First-principles data

## wurtzite zinc(II) oxide, complex of a N-for-O substitution and a vacancy on the Zn sublattice, charge 0, spin 1/2, about C1 symmetry, nucleus: Zn with 4 O at 1.94 to 2.06 Å, 2.89 Å from the atom with the most spin
DD-PBE0 on HSE06 geometries results
remark: this charge is never the stable one; the isotropic part lacks core polarization
isotropic ⁶⁷Zn hyperfine coupling a: 0.51 MHz
axial ⁶⁷Zn hyperfine coupling b (A∥ = a + 2b): 0.74 MHz

## InGaZnO4 (space group P2/m), N on O's site next to Sn on Ga's site, Ga and Zn ordered in rows, charge +1, spin 1/2, on the O site with 2 Ga and 2 Zn at a mean 2.03 Å, about C1 symmetry, nucleus: Zn with 4 O at 1.93 to 2.04 Å, 2.52 Å from the atom with the most spin
PBEsol on HSE06 geometries results
remark: the isotropic part lacks core polarization
isotropic ⁶⁷Zn hyperfine coupling a: -14.2 MHz
axial ⁶⁷Zn hyperfine coupling b (A∥ = a + 2b): 3.67 MHz